Computed values

Zn5S3Te2 [R3m], substitutional P impurity at the S site (site 3 of 3), site fraction 1/12 | DFT (PBEsol) | substitution energy E_sub: 1.38 eV
beta-ZnCePO, substitutional S impurity at the O site, site fraction 1/8 | DFT (PBEsol) | substitution energy E_sub: 3.79 eV
Al2In5Sb7 [Cm], substitutional Hg impurity at the Al site (site 1 of 2), site fraction 1/6 | hybrid DFT (HSE06) (remark: doubtful: it includes the strain energy of another functional's geometry) | substitution energy E_sub: 1.02 eV
InLaF6 [Fm-3m], substitutional O impurity at the F site, site fraction 1/24 | r2SCAN+rVV10 | substitution energy E_sub: 4.42 eV
Y4CNSe2 [P2/m], substitutional B impurity at the N site, site fraction 1/4 | DFT (PBEsol) | substitution energy E_sub: 3.28 eV
CaF2 [Fm-3m], substitutional Mn impurity at the Ca site, site fraction 1/8 | DFT (r2SCAN) | substitution energy E_sub: 4.25 eV
In2GeSTe2 [I4mm], substitutional As impurity at the S site, site fraction 1/5 | DFT (PBEsol) | substitution energy E_sub: 0.61 eV
Ag7Pd2 [P-31m], substitutional In impurity at the Ag site (next to 10 Ag and 2 Pd), site fraction 1/21 | r2SCAN+D3(BJ)-ATM+SOC (remark: doubtful: it includes the strain energy of another functional's geometry) | substitution energy E_sub: -0.24 eV
SnIn2CuAu2 [P-4m2], substitutional Pd impurity at the Cu site, site fraction 1/4 | DFT (r2SCAN) | substitution energy E_sub: -0.62 eV
Mg3SSe2 [Cc], substitutional Cl impurity at the S site, site fraction 1/6 | PET-MAD-S 1.6 (machine-learned potential) | substitution energy E_sub: 0.29 eV
GaMg8 [I4/mmm], substitutional Sn impurity at the Ga site, site fraction 1/8 | DFT (r2SCAN) | substitution energy E_sub: -0.24 eV
Sn3GeSSe7 [P3m1], Bi substituting for Se (site 6 of 7), 1 in 21 | r2SCAN+D3(BJ) (remark: doubtful) | substitution energy E_sub: 1.70 eV